With optB86b-vdW, we obtain for BF3 (boron trifluoride) (Cmcm) a net magnetization of 0.00 Bohr magnetons per atom. Calculations on Fe3Ba3O8 (P-3m1) with r2SCAN (remark: the magnetic order is undecided) yield a net magnetization of 0.29 Bohr magnetons per atom. Calculations on PdK2P2 (Cmcm) with r2SCAN+rVV10 yield a net magnetization of 0.13 Bohr magnetons per atom. Calculations on InAg2LiF6 (Fm-3m) with r2SCAN yield a net magnetization of 0.00 Bohr magnetons per atom. With r2SCAN+rVV10, we obtain for ordered BSe0.25S0.75 (Pm) a net magnetization of 0.00 Bohr magnetons per atom. With r2SCAN+U+rVV10, we obtain for MoSbCl8 (Immm) a net magnetization of 0.00 Bohr magnetons per atom.